Computed values

* Fr2BiF6 in P-3m1, No. 164, (10-11) slab, 7.6 Å film: r2SCAN-L (remark: doubtful: it includes the strain energy of another functional's geometry) γ_surf 0.16 J m-2